Simulation summary

| Formula | Symmetry | System | Functional | Remark | Result |
|---|---|---|---|---|---|
| La2Sc2CBi2 | I4/mmm | - | r²SCAN+rVV10 | - | σ_abs/V for a small spherical nanoparticle in water at λ = 400–700 nm 12 μm²/μm³; σ_abs/V for a small spherical nanoparticle in water at λ = 700–1350 nm 8.9 μm²/μm³ |
| triclinic K₂SrTh₂Mo₆O₂₄ | P-1, triclinic | - | r2SCAN meta-GGA | - | ΔE_hull 27 meV/atom; cohesive energy per atom 5.97 eV/atom; mass per unit volume 5.28 g cm⁻³; formation energy per atom including spin-orbit coupling -2.618 eV/atom |
| LiBaSmS3 | Pnma | - | r²SCAN shifted to the HSE06 gap | 4f levels left out | calculated absorption threshold measured from the band-gap energy 0.46 eV; photon energy at which the direct absorption coefficient reaches 10 μm⁻¹ 4.10 eV; 589 nm absorption coefficient due to k-conserving transitions 0.00 per μm; ideal PCE at 0.5 μm absorber thickness (direct transitions only) 3.1 % |
| monoclinic Sr₂BiAlO₆ | P2₁/c, monoclinic | - | r2SCAN meta-GGA | - | hole mass along the b-axis 1.6 mₑ; hole effective mass along the a axis 1.8 mₑ; effective hole mass along the ab-plane normal 2.2 mₑ |
| trigonal AgMgAlCl₆ | P-31c, trigonal | - | r2SCAN meta-GGA | - | r2SCAN band gap before spin-orbit correction 3.72 eV |
| C10H16N6NiO6 | P21/c | - | r²SCAN+rVV10 | - | CBM effective mass 6.90 mₑ |
| monoclinic IrZnB | P2₁/m, monoclinic | 193Ir Mössbauer resonance | r2SCAN meta-GGA | - | Ir isomer shift δ (vs. Ir metal) -0.23 mm/s |
| C16H18Cl2N2OZn | P-1 | - | r²SCAN+rVV10 | - | shortest H–C distance 1.08 Å; shortest N–C distance 1.28 Å; shortest C–O distance 1.33 Å; shortest C–C bond length 1.38 Å; shortest N–Zn distance 2.05 Å; shortest Zn–Cl distance 2.19 Å |